First-principles data

The (105) surface of Fe3Ni4 in I4/mmm was studied in r2SCAN, where its surface energy equals 2.32 J/m2. a (112)-oriented tetragonal pentavanadium trisilicide surface was studied in PBEsol, where its surface energy equals 2.74 J/m2. a (210)-oriented L21 Fe2VAl surface (NM calculation) was studied in r²SCAN+rVV10, where its surface energy equals 3.97 J/m2. The (114) surface of AcNbO4 in I41/a was studied in r2SCAN, where its surface energy equals 0.93 J/m2.